Simulation summary

formula  space group  case  method  remark  ΔE_sub [eV]
L12 Pt3Co  -  Ta on the Co site, 1/8 substitution  PBEsol  doubtful  -2.63
BiBa3O  R-3m, No. 166  Si on the Bi site, 1/7 substitution  HSE06  -  1.52